First-principles data

Within r²SCAN ΔSCF on r²SCAN+rVV10 geometries, a C atom (bonded to O and 3 C; C-O 1.44 Å, C-C 1.53 Å; one of 3 alike) of intact adsorbed Hf(OtBu)4 on bare Mo(110) (coverage 0.65 per nm²) (remark: its lab check passed, but had no case like this) is found to have a BE(C 1s) relative to the Fermi edge with single-line experimental calibration of 286.85 eV.
A C atom (in CH3; bonded to 3 H, and to 3 Ru of the surface; one of 3 alike) of the adsorbed product of the step AlMe2* → AlMe* + Me* (earlier: AlMe3 monomer dissociates at its bond to Me) on clean (0001) surface of ruthenium (coverage 0.99 per nm²) was studied in RPBE ΔSCF on r²SCAN+rVV10 geometries (remark: its lab check passed, but had no case like this; one Me had left the Al atom beforehand, which the equation doesn't show; the product may have lower forms), where its BE(C 1s) relative to the Fermi edge with single-line experimental calibration equals 284.29 eV.
A C atom (in a molecule with no bond to the surface; bonded to 3 H and C) of intact adsorbed RuCpEt(CO)2 on SiO₂(101) (α-cristobalite, single SiOH: 4.9 nm⁻²) (coverage 0.61 per nm²) was studied in PBEsol ΔSCF on r²SCAN+rVV10 geometries (remark: its lab check passed, but had no case like this), where its C 1s BE (vs. E_vac of the adsorbate-free surface, one-point calibration to experiment) equals 290.35 eV.
Within HSE06 ΔSCF on r²SCAN+rVV10 geometries, a C atom (in C4H13HfN2O; bonded to 3 H and N; one of 4 alike) of the adsorbed product of the step O-Hf(NMe2)3* + H2O → O-Hf(NMe2)2(OH)* + HNMe2 (earlier: Hf(NMe2)4 binds at O-H and loses NMe2 as HNMe2) on hydroxylated monoclinic HfO₂ (001) facet with 7.6 μ-OH groups per nm² (coverage 0.95 per nm²) (remark: its lab check passed, but had no case like this; the product may have lower forms) is found to have a C 1s BE (vs. E_vac of the adsorbate-free surface, one-point calibration to experiment) of 290.57 eV.
A C atom (in C6O5W; bonded to W, and to N of the surface) of reacted W(CO)6 (split into C6O5W (on Ga and N) and O (on Ga)) on bare GaN(10-10) (coverage 1.01 per nm²) was studied in HSE06 ΔSCF on r²SCAN+rVV10 geometries (remark: its lab check passed, but had no case like this; other products may be lower; less sure, as electrons probably drifted into a level that the hole pulls down), where its C 1s BE (vs. E_vac of the adsorbate-free surface, one-point calibration to experiment) equals 290.54 eV.
Within r²SCAN ΔSCF on r²SCAN+rVV10 geometries, a C atom (bonded to H and 2 C, and to N of the surface) of intact adsorbed Ru(EtCp)2 on beta-Si₃N₄ (0001) (clean surface) (coverage 0.67 per nm²) (remark: its lab check passed, but had no case like this; the surface is metastable, as it has a lower form; partly dissociated, with a bond stretched by over 18%) is found to have a C 1s BE (vs. E_vac of the adsorbate-free surface, one-point calibration to experiment) of 291.26 eV.
Within PBEsol ΔSCF on r²SCAN+rVV10 geometries, a C atom (bonded to 3 H and O) of intact adsorbed MeOH on bare Cu2O(111) (coverage 0.81 per nm²) (remark: its lab check passed, but had no case like this; another termination may be more stable; the surface is metastable, as it has a lower form; includes a rearrangement of the slab; less sure, as electrons probably drifted into a level that the hole pulls down) is found to have a C 1s BE (vs. E_vac of the adsorbate-free surface, one-point calibration to experiment) of 291.92 eV.
Within RPBE ΔSCF on r²SCAN+rVV10 geometries, a C atom (bonded to 3 H and C; one of 2 alike) of intact adsorbed HNEt2 on clean (111) surface of copper (coverage 1.14 per nm²) (remark: its lab check passed, but had no case like this; the hole is probably overscreened in this small cell) is found to have a BE(C 1s) relative to the Fermi edge with single-line experimental calibration of 285.00 eV.
A C atom (in C2H5Zn; bonded to 3 H and C) of the adsorbed product of the step Si-H* + ZnEt2 → Si-ZnEt* + C2H6 on Si₀.₅Ge₀.₅(100)(2×1) surface with one hydrogen atom bonded to each end of every dimer (coverage 0.82 per nm²) was studied in PBEsol ΔSCF on r²SCAN+rVV10 geometries (remark: its lab check passed, but had no case like this; one random arrangement of the alloy; the product may have lower forms), where its C 1s BE (vs. E_vac of the adsorbate-free surface, one-point calibration to experiment) equals 289.26 eV.
A C atom (bonded to O and W, and to 3 W of the surface; C-O 1.38 Å, C-W 2.59 Å, C-surface W 2.02 to 2.29 Å; one of 2 alike) of intact adsorbed W(CO)6 on clean (110) surface of tungsten (coverage 0.88 per nm²) was studied in RPBE ΔSCF on r²SCAN+rVV10 geometries (remark: its lab check passed, but had no case like this; partly dissociated, with a bond stretched by over 18%; at best metastable, as a reacted form is lower), where its BE(C 1s) relative to the Fermi edge with single-line experimental calibration equals 284.38 eV.
A C atom (bonded to 2 H and 2 F) of intact adsorbed CH2F2 on bare α-Al2O3(0001) (coverage 0.73 per nm²) was studied in PBEsol ΔSCF on r²SCAN+rVV10 geometries (remark: its lab check passed, but had no case like this; less sure, as electrons probably drifted into a level that the hole pulls down), where its C 1s BE (vs. E_vac of the adsorbate-free surface, one-point calibration to experiment) equals 295.39 eV.
Within PBEsol ΔSCF on r²SCAN+rVV10 geometries, a C atom (in C4H10AlO; bonded to 3 H and Al) of reacted AlMe2(OiPr) (split into C4H10AlO (on Ga and O) and CH3 (on Ga)) on bare β-Ga2O3(010) (coverage 0.73 per nm²) (remark: its lab check passed, but had no case like this; the surface is metastable, as it has a lower form; other products may be lower) is found to have a C 1s BE (vs. E_vac of the adsorbate-free surface, one-point calibration to experiment) of 288.80 eV.